DFT results

Fe7Ga [I4/mmm], neutral Ga vacancy, 32-atom cell by r2SCAN -> near-Fermi-level density of states (DOS, window half-width ≈ 0.4 eV) 0.634 states/eV per atom, spin polarization near E_F -51.43 %, total spin magnetic moment of the cell 72.95 Bohr magnetons, largest local magnetic moment (spin contribution) 2.858 Bohr magnetons
Ag2LaSr3Zn2 [Cm, #8] by HSE06 -> near-Fermi-level density of states (DOS, window half-width ≈ 0.4 eV) 0.721 states/eV per atom, mixing energy relative to Sr2AgZn and La2AgZn in the Amm2 structure 21.65 meV atom⁻¹
As3CaRh4 [P4/mmm, #123], phosphorus replacing arsenic (8-fold site), substitution level 1/12 by PBEsol -> near-Fermi-level density of states (DOS, window half-width ≈ 0.4 eV) 0.448 states/eV per atom
FeCoNiAl [F-43m], neutral Ni-on-Al antisite, 32-atom cell by r2SCAN -> near-Fermi-level density of states (DOS, window half-width ≈ 0.4 eV) 0.534 states/eV per atom, spin polarization near E_F -42.89 %, largest local magnetic moment (spin contribution) 3.158 Bohr magnetons
Al3Pt5 [Pbam, #55], nickel replacing platinum (next to 5 Al and 7 Pt), substitution level 1/20 by optB88-vdW -> near-Fermi-level density of states (DOS, window half-width ≈ 0.4 eV) 0.301 states/eV per atom
Si4TaW [C2/m, #12] by HISS -> near-Fermi-level density of states (DOS, window half-width ≈ 0.4 eV) 0.193 states/eV per atom
AgAuIn2Pd2 [Cm, #8] by BEEF-vdW -> near-Fermi-level density of states (DOS, window half-width ≈ 0.4 eV) 0.372 states/eV per atom
C3Ta5Ti [R3, #146], neutral vacant titanium site, cell size N_atoms = 36 by r2SCAN+D3(BJ) -> near-Fermi-level density of states (DOS, window half-width ≈ 0.4 eV) 0.448 states/eV per atom
AuMg3 [P31m, #157] by optB88-vdW -> near-Fermi-level density of states (DOS, window half-width ≈ 0.4 eV) 0.280 states/eV per atom
InPd6Ti [P4/mmm, #123], neutral indium on the titanium site, cell size N_atoms = 32 by HSE06 -> near-Fermi-level density of states (DOS, window half-width ≈ 0.4 eV) 0.377 states/eV per atom
GeLaPd2Sb [Cmme, #67], silicon replacing germanium, substitution level 1/6 by PBEsol -> near-Fermi-level density of states (DOS, window half-width ≈ 0.4 eV) 0.426 states/eV per atom
NaOsO3 [Pnma], (100) surface, 5.4 Å film by vdW-DF-cx -> near-Fermi-level density of states (DOS, window half-width ≈ 0.4 eV) 0.622 states/eV per atom
Bi2SbSc6Se3 [C2/m, #12] by LDA -> near-Fermi-level density of states (DOS, window half-width ≈ 0.4 eV) 0.492 states/eV per atom, mixing energy relative to Sc2BiSe and Sc2SbSe in the R-3m structure 1.624 meV atom⁻¹
AuN3Ti4 [P6_3/mmc, #194], chlorine replacing nitrogen (site 1 of 2), 16.7% Cl substitution by mBEEF -> near-Fermi-level density of states (DOS, window half-width ≈ 0.4 eV) 0.562 states/eV per atom
Hf2Se10Sn2Ta [C2/m, #12], neutral native tin interstitial, cell size N_atoms = 45 by r2SCAN (remark: doubtful: the cells may differ in a second way, such as a distortion that only some of them made, so their differences needn't come from the stated change) -> near-Fermi-level density of states (DOS, window half-width ≈ 0.4 eV) 0.213 states/eV per atom
Bi3Ge4InTe10 [Pm, #6], neutral germanium on the tellurium site (site 10 of 10), cell size N_atoms = 36 by LDA (remark: doubtful: the average over energy may be far from the value at the Fermi level itself, and can even change the other way) -> near-Fermi-level density of states (DOS, window half-width ≈ 0.4 eV) 0.301 states/eV per atom
Fe3Mn2NiPt6 [C2/m, #12] by r2SCAN (remark: not the ground state) -> near-Fermi-level density of states (DOS, window half-width ≈ 0.4 eV) 0.603 states/eV per atom, spin polarization near E_F -56.01 %, modulus of rigidity (Hill average) 83.01 GPa, aggregate Young's modulus Y (VRH) 219.3 GPa, largest local magnetic moment (spin contribution) 4.071 Bohr magnetons, mixing energy relative to FePt2Ni and FePt2Mn in the P4/mmm structure 11.75 meV atom⁻¹
Y2TiPt3Al4 [P-4m2] by TASK -> near-Fermi-level density of states (DOS, window half-width ≈ 0.4 eV) 0.588 states/eV per atom
TaMo3Se4Te4 [P1], neutral Te-on-Se antisite (site 2 of 4), 24-atom cell by HSE03 -> near-Fermi-level density of states (DOS, window half-width ≈ 0.4 eV) 0.210 states/eV per atom
COZr4 [Pnc2, #30], neutral vacant zirconium site (next to 1 C and 2 O), cell size N_atoms = 24 by AM05 -> near-Fermi-level density of states (DOS, window half-width ≈ 0.4 eV) 0.746 states/eV per atom
SrRu2GeAs [I4mm], Cu substituting for Ru, 1 in 10 by r2SCAN+rVV10 -> near-Fermi-level density of states (DOS, window half-width ≈ 0.4 eV) 0.395 states/eV per atom
OScTi [P4/nmm, #129], neutral native oxygen interstitial, cell size N_atoms = 24 by r2SCAN -> near-Fermi-level density of states (DOS, window half-width ≈ 0.4 eV) 0.627 states/eV per atom
CoGaGeRu [F-43m, #216], tin replacing gallium, substitution level 1/8 by r2SCAN+rVV10 -> near-Fermi-level density of states (DOS, window half-width ≈ 0.4 eV) 0.529 states/eV per atom
AlPt6Ta [P4/mmm, #123], neutral aluminum on the platinum site (next to 8 Pt and 4 Ta), cell size N_atoms = 32 by HSE06 -> near-Fermi-level density of states (DOS, window half-width ≈ 0.4 eV) 0.338 states/eV per atom